| Crystal | Case | Functional | Remark | Result |
|---|---|---|---|---|
| germanium dangling bond with two Si back-bonds and one Ge back-bond near the SiO2/Si0.5Ge0.5(001) interface, Si0.5Ge0.5 relaxed | 0.5 Å into the Si0.5Ge0.5 from interface 2, total charge 0, reaction: Ge-H → H in one of that atom's back bonds | HSE06 + transition-state theory with a kT/h prefactor | one path at one site in one model; this method missed its lab check | lg(k_f/s⁻¹), ZPE-corrected, at 125 °C -5.3; lg(k_f/s⁻¹), ZPE-corrected, at 400 °C 2.4 |
| near-interface C dangling bond with three Si neighbours in SiO2 on the polar 4H-SiC surfaces | 0.8 Å into the 4H-SiC from interface 2, the C face, (000-1), of 4H-SiC against SiO2, total charge 0, reaction: C-H + NH3 → C-NH2 + H2 | HISS + transition-state theory with a kT/h prefactor | one path at one site in one model; an end point may not be fully relaxed; not checked against measurements | lg(k_f/s⁻¹), ZPE-corrected, at 125 °C -52.0; lg(k_f/s⁻¹), ZPE-corrected, at 400 °C -25.2; decadic logarithm of the ZPVE-corrected rate constant of the reverse reaction in s⁻¹ at 125 °C -33.2; decadic logarithm of the ZPVE-corrected rate constant of the reverse reaction in s⁻¹ at 400 °C -14.1 |
| nitrogen vacancy near the Si3N4/Si(001) interface | 0.5 Å into the Si from interface 2, total charge +1, reaction: among the atoms of the N vacancy + H2, a step that breaks Si-Si and H-H and forms Si-H, Si-H and Si-H | HISS + transition-state theory with a kT/h prefactor | one path at one site in one model; a more direct path may be much lower; not checked against measurements | lg(k_f/s⁻¹), ZPE-corrected, at 125 °C 7.8; lg(k_f/s⁻¹), ZPE-corrected, at 400 °C 10.1; decadic logarithm of the ZPVE-corrected rate constant of the reverse reaction in s⁻¹ at 125 °C -7.5; decadic logarithm of the ZPVE-corrected rate constant of the reverse reaction in s⁻¹ at 400 °C 1.1 |
| Ge dangling bond back-bonded to three Ge atoms near the GeO2/Ge(001) interface | 0.9 Å into the Ge from interface 1, total charge 0, reaction: Ge-H + NH3 → Ge-NH2 + H2 | HISS + transition-state theory with a kT/h prefactor | one path at one site in one model; a route with other bond changes is lower; an end point may not be fully relaxed; not checked against measurements | lg(k_f/s⁻¹), ZPE-corrected, at 125 °C -10.2; lg(k_f/s⁻¹), ZPE-corrected, at 400 °C -0.6; decadic logarithm of the ZPVE-corrected rate constant of the reverse reaction in s⁻¹ at 125 °C -9.9; decadic logarithm of the ZPVE-corrected rate constant of the reverse reaction in s⁻¹ at 400 °C -0.4 |
| defect-free Si-O bonding site near the interface of an a-HfO2 film on a-SiO2 (model 2) | 0.7 Å into the amorphous SiO2 from interface 1, total charge 0, reaction: Si-O + H2 → Si-H + H-O | RPBE + transition-state theory with a kT/h prefactor | one path at one site in one model; an end point may not be fully relaxed; may include a change elsewhere in the stack; not checked against measurements | lg(k_f/s⁻¹), ZPE-corrected, at 125 °C -23.8; lg(k_f/s⁻¹), ZPE-corrected, at 400 °C -8.6; decadic logarithm of the ZPVE-corrected rate constant of the reverse reaction in s⁻¹ at 125 °C 6.3; decadic logarithm of the ZPVE-corrected rate constant of the reverse reaction in s⁻¹ at 400 °C 9.3 |
| Si dangling bond back-bonded to three Si atoms near the HfSiO4/Si(001) interface | 0.5 Å into the Si from interface 2, the lower (001) face of Si against HfSiO4, total charge 0, reaction: Si-H + H2O → Si-OH + H2 | RPBE + transition-state theory with a kT/h prefactor | one path at one site in one model; not checked against measurements | lg(k_f/s⁻¹), ZPE-corrected, at 125 °C 0.4; lg(k_f/s⁻¹), ZPE-corrected, at 400 °C 5.8; decadic logarithm of the ZPVE-corrected rate constant of the reverse reaction in s⁻¹ at 125 °C -8.1; decadic logarithm of the ZPVE-corrected rate constant of the reverse reaction in s⁻¹ at 400 °C 0.7 |
| regular Si-O bond near the interface of SiO2-covered Si0.75Ge0.25(001) strained to the Si lattice constant | 0.6 Å into the Si0.75Ge0.25 from interface 1, total charge 0, reaction: Si-O + NH3 → Si-NH2 + H-O | HSE06 + transition-state theory with a kT/h prefactor | one path at one site in one model; the bonds that change differ from those named; not checked against measurements | lg(k_f/s⁻¹), ZPE-corrected, at 125 °C -7.3; lg(k_f/s⁻¹), ZPE-corrected, at 400 °C 1.2 |